Calculated properties

intermediate that forms when the F⁻ ion cleaves the Al–O bond of an aqueous AlCl₂(H₂O)-OAl(OH)₂(H₂O) cluster representing Al₂O₃, 3 further explicit waters, etchant at 1 mol/L, a path on which the metal first binds the new group; at this point: with the bond whole and a new group other than water on the metal by ωB97M-V/SMD//B3LYP-D4 => WBI of the Al–O bond to the leaving group 0.35, partial charge on the central Al from IAO population analysis 1.24 e, q_IAO(leaving O) -0.89 e, Wiberg bond index of the newly formed Al–F bond 0.44